Computed values

AgBO2 (space group C2/m), neutral Ag_i, 32-atom cell, μ_i = μ_i(pure element) by MACE-MPA-0+D3(BJ) (machine-learned potential) → E_f 1.60 eV
BaPPd (space group P2_13), neutral C_i, 24-atom cell, μ_i = μ_i(pure element) by MACE-MPA-0 (machine-learned potential) → E_f 2.10 eV
Sn7ZnO8 (space group Amm2), neutral Sn vacancy (site 1 of 5), 32-atom cell, from the pure elements by DFT (LDA) (remark: doubtful: it includes the strain energy of another functional's geometry) → E_f 2.24 eV
Al4NP3 (space group Amm2), neutral P vacancy (site 1 of 2), 32-atom cell, from the pure elements by PET-OMat-S+D3(BJ) (machine-learned potential) → E_f 2.56 eV
In4LaScY2 (space group R-3m), neutral In_Y, 32-atom cell, μ_i = μ_i(pure element) by PET-OMAD-S (machine-learned potential) → E_f 0.60 eV
Cu5Rh3 (space group R-3m), neutral V_Cu (site 3 of 3), 32-atom host supercell, Rh-rich regime by r2SCAN+D3(BJ)-ATM → E_f 1.42 eV
MgScY2 (space group P4mm), neutral V_Y (next to 4 Sc and 8 Y), 32-atom cell, μ_i = μ_i(pure element) by DFT-HSE06 (remark: doubtful: it includes the strain energy of another functional's geometry) → E_f 2.32 eV
CoInZnZr (space group F-43m), neutral In_Zn, 32-atom cell, μ_i = μ_i(pure element) by r2SCAN+rVV10 → E_f 0.99 eV
Ag4AlIn3Sr2 (space group P-4m2), neutral V_In (4-fold site), 30-atom cell, μ_i = μ_i(pure element) by DFT-PBEsol → E_f 1.08 eV
MgZn3O4 (space group P21/m), neutral O vacancy (next to 2 Mg and 4 Zn), 32-atom cell, from the pure elements by DFT-HSE06 (remark: doubtful: it includes the strain energy of another functional's geometry) → E_f 5.04 eV
Al2BaS4 (space group P4/nbm), neutral V_Al (site 1 of 2), 28-atom cell, μ_i = μ_i(pure element) by SevenNet-0 (machine-learned potential) → E_f 4.92 eV
Al3PtY4 (space group Pmm2), neutral V_Pt, 32-atom cell, μ_i = μ_i(pure element) by OFR2 (remark: doubtful: it includes the strain energy of another functional's geometry) → E_f 3.34 eV
Hf3In2PdPt2Zn (space group Cm), neutral Zn_i, 27-atom cell, μ_i = μ_i(pure element) by DFT-r2SCAN → E_f 2.43 eV
AuNbRh (space group I4mm), neutral Rh_Au, 27-atom cell, μ_i = μ_i(pure element) by r2SCAN+SOC (remark: doubtful: it includes the strain energy of another functional's geometry) → E_f -0.21 eV
GeHfMo (space group P31m), neutral V_Ge (next to 6 Hf and 3 Mo), 27-atom cell, μ_i = μ_i(pure element) by DFT-r2SCAN → E_f 3.33 eV
Mg2Pd3Si (space group R-3m), neutral V_Si, 24-atom cell, μ_i = μ_i(pure element) by DFT-PBEsol → E_f 2.67 eV
Ge2SSe (space group P3m1), neutral S-on-Se antisite (site 1 of 3), 48-atom cell, from the pure elements by MACE-MPA-0 (machine-learned potential) → E_f -0.01 eV
PtS4Se4Sn3 (space group Pm), neutral O_i, 24-atom cell, μ_i = μ_i(pure element) by DFT-PBEsol (remark: doubtful: it includes the strain energy of another functional's geometry) → E_f -0.91 eV
Hf3Pt3Ti2 (space group P6_3/mcm), neutral V_Ti, 32-atom cell, μ_i = μ_i(pure element) by DFT-PBEsol → E_f 2.22 eV
CrH6Rb3 (space group Fm-3m), neutral V_Rb (12-fold site), 40-atom cell, μ_i = μ_i(pure element) by DFT-PBEsol → E_f 2.49 eV
K2P3 (space group Fddd), neutral K interstitial, 40-atom cell, P-rich by DFT-r2SCAN → E_f 2.47 eV
NbCo4Ni (space group F-43m), neutral Nb vacancy, 24-atom cell, from the pure elements by SevenNet-l3i5 (machine-learned potential) → E_f 3.47 eV
Hf2S10TaZr2 (space group P-3m1), neutral V_S (site 5 of 5), 45-atom cell, μ_i = μ_i(pure element) by DFT (LDA) (remark: doubtful: it includes the strain energy of another functional's geometry) → E_f 3.98 eV
Ge3N8SiZr2 (space group Imm2), neutral V_N (next to 3 Ge), 28-atom cell, μ_i = μ_i(pure element) by MACE-MPA-0 (machine-learned potential) → E_f 0.26 eV
AsMgPt (space group F-43m), neutral V_Mg, 48-atom cell, μ_i = μ_i(pure element) by DFT-r2SCAN (remark: doubtful) → E_f 1.25 eV
Al2As3Ga3P2 (space group Cm), neutral V_P (site 2 of 2), 30-atom cell, μ_i = μ_i(pure element) by DFT-PBEsol → E_f 3.42 eV
HfWZn4 (space group F-43m), neutral N interstitial, 24-atom cell, from the pure elements by DFT-PBEsol → E_f -0.21 eV
La8Ge5Sn (space group I-4), neutral Ge interstitial, 28-atom cell, from the pure elements by r2SCAN+D3(BJ)-ATM+SOC (remark: doubtful: it includes the strain energy of another functional's geometry) → E_f 0.66 eV
AuMg3N (space group Pm-3m), neutral Au_Mg, 40-atom cell, μ_i = μ_i(pure element) by DFT-HSE06 (remark: doubtful: it includes the strain energy of another functional's geometry) → E_f 1.49 eV
Ge3SiSn4 (space group Pmm2), neutral V_Sn (site 4 of 4), 32-atom cell, μ_i = μ_i(pure element) by DFT-HSE06 (remark: doubtful: it includes the strain energy of another functional's geometry) → E_f 1.07 eV
HfN4TaZr2 (space group P3m1), neutral V_N (next to 3 Hf and 3 Zr), 32-atom cell, μ_i = μ_i(pure element) by DFT-HSE06 (remark: doubtful: it includes the strain energy of another functional's geometry) → E_f 3.36 eV
C3Mo2W4 (space group Cm), neutral Mo_W (site 3 of 3), 27-atom cell, μ_i = μ_i(pure element) by optB88-vdW (remark: doubtful: it includes the strain energy of another functional's geometry) → E_f -0.17 eV